Calculated properties

## amorphous InGaZnO4 of low density (5.53 g/cm³), O atom (bonded to 2 Ga and 1 Zn; 2.67 Å from the defect) at an O vacancy (charge +2; the missing O was bonded to 2 In and 1 Zn; nearest metals Zn at 2.8 Å, In at 2.9 Å, Zn at 3.2 Å, In at 3.3 Å and Ga at 3.6 Å)
r²SCAN results
remark: not checked against measurements; a learned potential made the glass; without the cell's charged background, about 0.2 eV higher per unit of positive charge; with the core hole its sign may differ
O 1s binding energy shift without final-state effects, relative to the O average in the defect-free film: 0.33 eV
initial-state O 1s core-level binding energy shift relative to the same atom in the defect-free structure: 0.24 eV